Simulation summary

formula & system & functional & remark & result \\
\hline
an O vacancy in a stack of amorphous SiO2 between TaN(001) electrodes with 4.0 more O per nm² & 3.9 Å from the electrode's outer plane at interface 1, in the amorphous SiO2, at a site bonded to 2 Si, 8.0×10¹³ per cm² & r²SCAN & one site in one model; not checked against measurements & formation energy at the electrode's Fermi level (against O2 molecules) 5.39 eV; energy to move this site's O to the nearer interface (negative if favourable) 1.69 eV \\
single B_Si defect 2.5 Å beneath the Si-terminated t-MoSi$_2$(112) surface & - & rev-vdW-DF2 & this method missed its lab check on pure metals & substitution energy (B taken from gaseous BH3 minus 3/2 H2, Si returned to solid Si) -0.02 eV; segregation energy (from the like site 4.4 Å deep, negative if this site is favored) -0.72 eV \\